| formula | space group | case | theory | density of states within about 0.2 eV of the Fermi level [states/eV per atom] | spin polarisation near the Fermi level [%] | largest spin moment on one atom [μB] | energy relative to the unstrained cell [meV/atom] | mean in-plane stress, positive in tension [GPa] |
|---|---|---|---|---|---|---|---|---|
| PdNi6 | Immm | -0.8% (010) biaxial strain | PBEsol | 1.638 | -79.26 | 0.663 | 1.121 | -1.929 |